Computed values

| compound | space group | functional | plasma frequency [eV] | rms Fermi velocity [×10⁵ m/s] | resistivity times mean free path [×10⁻¹⁶ Ω m²] | lowest plasma frequency [eV] | highest plasma frequency [eV] | resistivity times mean free path along best axis [×10⁻¹⁶ Ω m²] |
|---|---|---|---|---|---|---|---|---|
| Sr3CaAl8 | P3m1 | r²SCAN | 4.36 | 5.95 | 16.4 | 3.78 | 4.62 | 15.1 |